Calculations on ZnSnGe2O4 (I4mm) with rev-vdW-DF2 yield a calculated VBM–CBM gap of 0.78 eV. With PBE+D3(BJ), we obtain for monoclinic In3Se2S (Cm, No. 8) a directional harmonic mean hole mass ⟨1/mh*⟩⁻¹ of 0.150 m_e.